Calculated properties

Crystal, Space group, Case, Theory, Result
Cu4As6N12O, I-43m, at 9 GPa, r2SCAN, length of lattice vector a 8.221 Å; mass density 5.307 g/cm3; nearest-neighbor distance averaged over all atoms 1.809 Å; shortest N nearest-neighbour distance 1.769 Å; longest center-to-vertex distance in the N coordination polyhedron 1.978 Å; ΔV/V0 -5.896 %
Zn3SSeTe, Imm2, under uniaxial strain of +3% in the [010] direction, r2SCAN, length of lattice vector a 4.064 Å; b-axis length 4.184 Å; c-axis length 16.74 Å; mass density 5.073 g/cm3; nearest-neighbor distance averaged over all atoms 2.451 Å; shortest Se nearest-neighbour distance 2.468 Å
TaNbInC, P-3m1, -, PBEsol, length of lattice vector a 3.148 Å; c-axis length 14.34 Å; mass density 10.81 g/cm3; nearest-neighbor distance averaged over all atoms 2.380 Å
Ag2GeTe3, Cmc2_1, (100) plane strained biaxially by -4.5%, HSE06, length of lattice vector a 14.02 Å; b-axis length 7.409 Å; c-axis length 6.961 Å; mass density 6.165 g/cm3; nearest-neighbor distance averaged over all atoms 2.625 Å; shortest Te nearest-neighbour distance 2.556 Å